{"compound": "MoCo3Si5", "space_group": "I-4m2", "method": "PBEsol", "calculated band gap [eV]": 0.00}
{"compound": "HfTaMoS6", "space_group": "R3", "method": "PBEsol", "net magnetic moment [μB per atom]": 0.00}
{"compound": "Fe7Ga", "space_group": "I4/mmm", "method": "MACE-MPA-0 (machine-learned potential)", "remark": "without LO-TO splitting", "highest zone-center phonon frequency [cm⁻¹]": 254}
{"compound": "scandium gallium aluminum nitride Sc3GaAl3N7", "space_group": "R3m", "system": "+2% [1-100] uniaxial strain, lateral dimensions fixed", "method": "HSE06", "calculated band gap [eV]": 2.15}
{"compound": "Mg4In4Ge", "space_group": "Cm", "method": "PET-OMAD-S (machine-learned potential)", "volume [Å³ per atom]": 22.4}
{"compound": "Cd6Cs3Rb3AsP5", "space_group": "P31m", "method": "PBEsol", "volume [Å³ per atom]": 30.8}
{"compound": "V7Pd9", "space_group": "I4/mmm", "method": "HISS", "volume [Å³ per atom]": 14.0}
{"compound": "Au2TiF6", "space_group": "P-31m", "method": "PET-MAD-S 1.6+D3(BJ) (machine-learned potential)", "remark": "doubtful: the cell is unstable against strain in DFT", "elastic constant C44 [GPa]": 8.14, "Poisson's ratio (Hill average)": 0.438, "longitudinal speed of sound in a polycrystal [km/s]": 3.605, "transverse speed of sound in a polycrystal [km/s]": 1.201, "elastic Debye temperature [K]": 171.4}
{"compound": "intermetallic CrAu3", "space_group": "Pm-3m", "method": "HSE06", "net magnetic moment [μB per atom]": 1.19}
{"compound": "Li2MgSiS4", "space_group": "I-42m", "method": "HSE06", "volume [Å³ per atom]": 19.9}
{"compound": "intermetallic PtLi8", "space_group": "I4/mmm", "method": "PET-OMAD-S (machine-learned potential)", "bulk modulus [GPa]": 21}
{"compound": "ordered Cs2Na0.5Li0.5BP2", "space_group": "Cm", "method": "r²SCAN", "calculated smallest direct gap [eV]": 2.298}